Simulation summary

Formula & System & Theory & Remark & Result \\
\hline
α-quartz SiO2(0001) with 9.7 geminal silanols per nm² & Cl atom (bonded to Mo; one of 4 alike) of intact adsorbed MoOCl4, coverage 0.70 per nm² & PBEsol ΔSCF on r2SCAN+rVV10 geometries & not checked against measurements & Cl 2p3/2 core-level shift with respect to Mo-bound Cl in gaseous MoOCl$_{4}$ -0.92 eV \\
bare Ir(111) & Cl atom (in Cl2Si; bonded to Si) of reacted SiHCl3 (split into Cl2Si (on Ir), H (on Ir) and Cl (on Ir)), coverage 0.98 per nm² & r2SCAN ΔSCF on r2SCAN+rVV10 geometries & not checked against measurements; other products may be lower & Cl 2p3/2 BE shift (after adding the work function of the surface without adsorbates, reference: Cl attached to Si in SiHCl$_{3}$ vapor) -1.95 eV; initial-state contribution to the chlorine 2p3/2 chemical shift from chlorine bonded to silicon in SiHCl$_{3}$ vapour, corrected by adding the adsorbate-free substrate's work function 0.38 eV; final-state term of ΔBE(Cl 2p3/2) vs. Cl bonded to Si in gas-phase SiHCl$_{3}$, after adding the work function Φ of the adsorbate-free surface -2.33 eV \\
adsorbate-free Ru(0001) & Cl atom (bonded to 3 Ru of the surface) of reacted Si(nPr)Cl3 (split into C3H7Cl2Si (on Ru) and Cl (on Ru)), adsorbate coverage of 0.99 per nm² & r2SCAN ΔSCF on r2SCAN+rVV10 geometries & not checked against measurements; other products may be lower & core-level Cl 2p3/2 binding-energy shift (relative to Cl bonded to Si in gaseous Si(nPr)Cl3, after adding the adsorbate-free surface's work function) -2.21 eV; initial-state part of the Cl 2p3/2 shift (relative to Cl bonded to Si in gaseous Si(nPr)Cl3, after adding the adsorbate-free surface's work function) 1.10 eV; final-state (screening) part of the Cl 2p3/2 shift (relative to Cl bonded to Si in gaseous Si(nPr)Cl3, after adding the adsorbate-free surface's work function) -3.31 eV \\